Simulation summary

We ran EAM (force field) on trigonal CoNiCuAl$_{3}$ (P3m1, #156) ((11$\bar{2}$0) biaxial strain, ε = -0.8%) and found that its volume is 13.2 Å³/atom.
We ran SOGGA11 on IrPt2 (C2/m) and found that its density of states within about 0.4 eV of the Fermi level is 1.452 states/eV per atom.
We ran PET-OMat-S (machine-learned potential) on BaPt4Cd (F-43m) and found that its longitudinal speed of sound in a polycrystal is 3.451 km/s, its transverse speed of sound in a polycrystal is 1.607 km/s and its elastic Debye temperature is 198.1 K.
We ran OFR2 on cubic RuZnGaAl (F$\bar{4}$3m, #216) and found that its formation energy is -0.08 eV/atom.